{"compound": "monoclinic Ti₄B₃C", "space_group": "Cm, #8", "method": "RPA@r2SCAN", "remark": "doubtful: the cell and its end members may not have kept one structure", "energy of mixing from TiB and TiC in the Cmcm structure [meV/atom]": 67.78}